Computed values

| formula | space group | system | functional | remark | result | experiment |
|---|---|---|---|---|---|---|
| In$_{2}$CuSrGe | #107 | - | optB88-vdW | - | calculated band gap 0.0 eV | - |
| NbTaLu$_{2}$O$_{8}$ | #82 | - | N12 | doubtful: it includes the strain energy of another functional's geometry | heat of formation -3.2 eV/atom | - |
| Nb$_{2}$TaN$_{5}$ | #36 | - | PBEsol | doubtful | average high-frequency dielectric constant 12.69; long-wavelength index of refraction (isotropic average) 3.563 | - |
| LaAuAl | P-62m | - | r2SCAN | - | ρ 8.594 g cm⁻³; mean nearest-neighbour distance 2.914 angstrom; length of lattice vector a 7.550 angstrom; unit-cell parameter c 4.260 angstrom; average first-shell bond length around the Au site 2.985 angstrom | - |
| Sn$_{2}$ZnTi$_{6}$ | #189 | - | HSE12s | - | density of states within about 0.2 eV of the Fermi energy 0.738 states/eV per atom | - |
| Ag$_{3}$Pt | #221 | +2% uniaxial strain parallel to [001] | PBEsol | - | volume per atom 16 A^3/atom | - |
| Zn$_{2}$HgCdSe$_{4}$ | #156 | - | r2SCAN+D3(BJ)+SOC | - | effective mass of electrons 0.07 m_e | - |
| AlSbAs2 | Cm | - | PBEsol | - | incompressibility 69 GPa | - |
| Ga3Al3P2Sb4 | P3m1 | +0.75% uniaxial strain along [11-20] | r2SCAN | - | wavenumber of the lowest-lying optical phonon at the Brillouin zone centre (negative if imaginary) 32.88 cm-1 | - |
| α-aluminum arsenate | - | - | HSE06 | - | wavenumber of the lowest-lying optical phonon at the Brillouin zone centre (negative if imaginary) 46.11 cm-1 | - |
| Li$_{2}$NaKSe$_{2}$ | #99 | - | r2SCAN | doubtful | hole effective mass m$_{h}$* harmonically averaged over directions 0.803 m_e | - |
| silver thiophosphate | #121 | - | PET-OMAD-S (machine-learned potential) | - | wavenumber of the lowest-lying optical phonon at the Brillouin zone centre (negative if imaginary) 29.06 cm-1 | - |
| Ta$_{2}$Ge$_{3}$ | #139 | - | HSE06 | - | density of states within about 0.2 eV of the Fermi energy 0.356 states/eV per atom | - |
| YSbV2O8 | I-4m2 | - | r2SCAN | - | wavenumber of the lowest-lying optical phonon at the Brillouin zone centre (negative if imaginary) -108.7 cm-1; average high-frequency dielectric constant 5.268; long-wavelength index of refraction (isotropic average) 2.295; optical anisotropy Δn (n$_{e}$ − n$_{o}$) 0.323 | - |
| Nowotny–Juza lithium zinc arsenide | - | -1% uniaxial strain parallel to [110] | TASK | - | calculated band gap 1.9 eV | unstrained LiZnAs (F-43m): band gap = 1.51 eV |
| Mo$_{2}$VNbSe$_{8}$ | #25 | - | r2SCAN | - | calculated band gap 0.0 eV | - |
| IrPt$_{5}$Si$_{3}$ | #38 | - | r2SCAN | - | volume per atom 15 A^3/atom | - |
| Zn$_{3}$Hg$_{2}$SSe$_{4}$ | #160 | - | B3PW91 | - | calculated lowest direct bandgap 1.132 eV | - |
| ZnTlAlSeTe3 | P1 | - | PBEsol | - | wavenumber of the lowest-lying optical phonon at the Brillouin zone centre (negative if imaginary) 47.43 cm-1 | - |
| Zn$_{2}$RuSc | #139 | - | PBEsol | - | wavenumber of the lowest-lying optical phonon at the Brillouin zone centre (negative if imaginary) 153.8 cm-1; ρ$_{ph}$(300 K) in the ab plane 12.24 μΩ-cm; ρ$_{ph}$(300 K) along c 16.57 μΩ-cm; e-ph coupling constant 0.276; electron MFP at 300 K 9.753 nm | - |
| Ca$_{2}$SrSSe$_{2}$ | #71 | - | LDA | - | wavenumber of the lowest-lying optical phonon at the Brillouin zone centre (negative if imaginary) 108.6 cm-1 | - |
| titanium aluminide | #227 | - | PBEsol | - | volume per atom 16 A^3/atom | - |
| Ir$_{6}$CoFe$_{2}$ | #162 | (0001)-plane biaxial strain: +1.5% | r2SCAN | - | density of states within about 0.2 eV of the Fermi energy 0.783 states/eV per atom; electron spin polarization in an energy window around E$_{F}$ 0.35 %; maximum local spin moment 3.167 μB; total energy per atom referenced to zero strain 12.10 meV per atom; avg. in-plane stress (+ = tension) 9.152 GPa | - |
| rubidium tetrachlorozincate | #139 | - | HSE06+BSE | - | binding energy E$_{bind}$ of the lowest momentum-direct exciton 0.862 eV; photon energy of the first optically allowed exciton resonance 4.290 eV; 589 nm refractive index with excitonic contributions included 1.849 | - |
| SnCSi$_{6}$ | #25 | - | RPA@r2SCAN | - | heat of formation 0.3 eV/atom | - |
| Na$_{2}$AsH | #107 | - | PET-OMAD-S (machine-learned potential) | - | incompressibility 20 GPa | - |
| Hg4SSeTe2 | P3m1 | - | TM | - | heat of formation -0.1 eV/atom | - |
| ZnLu | #221 | at the lattice parameters of ScZn | AM05 | - | density of states within about 0.2 eV of the Fermi energy 0.928 states/eV per atom; mean Fermi velocity ⟨v$_{F}$⟩ 3.452 10⁵ m/s | - |
| zinc-blende indium antimonide | #216 | +3.6% uniaxial strain parallel to [110] | PET-MAD-S 1.6 (machine-learned potential) | - | wavenumber of the lowest-lying optical phonon at the Brillouin zone centre (negative if imaginary) 168.2 cm-1 | - |
| dicalcium cuprate | #71 | (100)-plane biaxial strain: -2% | PBEsol+DMFT | doubtful: the run may have ended in a false, metastable or unconverged electronic or spin state | largest local d moment surviving at long times in the paramagnet 0.283 μB; largest instantaneous d-shell magnetic moment 0.815 μB; quasiparticle mass enhancement factor m*/m$_{b}$ 2.529 | - |
| AlTiNb | #74 | at the lattice parameters of NbVAl | LDA | - | density of states within about 0.2 eV of the Fermi energy 0.931 states/eV per atom | - |
| 2H delafossite silver aluminate | - | shear strain of +1.12% between the [11-20] and [0001] directions | r2SCAN | - | mean nearest-neighbour distance 1.965 angstrom; minimum first-shell distance around Ag 2.110 angstrom; distance from silver to the furthest atom in its first coordination sphere 2.110 angstrom | - |